crystal  case  method  remark  stable charge state at the a-InGaZnO₄ VBM [e]  q at EF = E_CBM of amorphous InGaZnO₄ [e]
Zn on Al's site near the interface of amorphous Al2O3 on amorphous InGaZnO4  0.0 Å into the amorphous InGaZnO4 from interface 1, at a site bonded to 5 O  HISS  one site in one model; shallow levels aren't counted  1  -1